Computed values

Q: What does ωB97X-D3(BJ) give for the reactant complex of the gas-phase oxidative addition Ru(tmm)(CO)2 + Cl2 → Ru(tmm)Cl2(CO)2 (singlet; tmm: trimethylenemethane)?
A: The length of the chlorine–chlorine bond that breaks during the reaction is 2.01 angstrom, the Mayer BO for the Cl-Cl bond that undergoes cleavage is 1.01, the Ru-Cl distance, shorter of the reaction's new bonds is 2.40 angstrom, the Mayer BO of the shorter Ru-Cl bond created by the reaction is 0.47, the bond distance d_Ru–Cl of the longer bond created by the reaction is 3.68 angstrom and the Mayer bond order of the longer Ru-Cl bond formed in the reaction is 0.07.